Simulation summary

Hf$_{2}$TiN$_{3}$ (#186) | r2SCAN | net moment 0.00 μB per atom
HgBeSe$_{2}$ (#122) | r²SCAN+rVV10 | net moment 0.00 μB per atom